[r2SCAN meta-GGA] monoclinic GaTlK2Se6 in No. 8: average distance d_avg from Tl to the 2 nearest atoms = 3.005 Å, average distance d_avg from Ga to the 2 nearest atoms = 2.780 Å